First-principles data

compound, space group, theory, remark, result
thulium nickel boride (TmNi4B4), P42/n, PBE, -, E_form -0.41 eV atom⁻¹
CuMnSI, I212121, HSE06, -, volume per atom 25.5 A^3/atom
lanthanum niobium antimonide (La3NbSb5), P63/mcm, PBE, -, total magnetic moment per atom 0.00 Bohr magnetons per atom
lutetium rhodium germanide (Lu2Rh3Ge), P63/mmc, "PBEsol, harmonic", -, "softest optical mode frequency at q = 0 in GGA-PBEsol (negative if unstable) 60 cm⁻¹; ω_max(Γ) (PBEsol, no NAC) 288 cm⁻¹; lowest phonon frequency at cell-doubling q-points (PBEsol, negative if imaginary) 39 cm⁻¹; PBEsol frequency of the most unstable phonon mode (negative, or 0 if no mode is unstable) 0 cm⁻¹; maximum lattice vibrational frequency at the PBEsol level 288 cm⁻¹; ⟨ωph⟩ from PBEsol 137 cm⁻¹"
SrAgSn, P-6m2, r2SCAN, -, E_form -0.56 eV atom⁻¹
lutetium gold telluride (LuAuTe2), R-3m, r²SCAN+rVV10, -, total magnetic moment per atom 0.00 Bohr magnetons per atom
lithium nickel cobalt oxide (Li2Ni3CoO8), P-1, r²SCAN+U, the magnetic order is undecided, total magnetic moment per atom 0.07 Bohr magnetons per atom
potassium bismuth oxide (KBiO2), P2/c, HSE06, -, theoretical Eg 2.43 eV
thorium zinc hydride (Th2ZnH4), I4/mcm, r²SCAN+D4, -, E_form -0.50 eV atom⁻¹
LiB4N4, P-6m2, PBE, -, volumetric mass density 2.22 g/cm3; energy above the convex hull of competing phases 165 meV per atom; cohesive energy (E_coh) 6.26 eV atom⁻¹; electronic density of states at the Fermi level N(EF) 0.15 per eV per atom
Cs3NiO2(CO3), P-1, r²SCAN+U, -, volumetric mass density 4.17 g/cm3; energy above the convex hull of competing phases 23 meV per atom
lanthanum nickel chromium oxide (La2NiCrO6), P63/mmc, r²SCAN+rVV10, -, E_form -2.47 eV atom⁻¹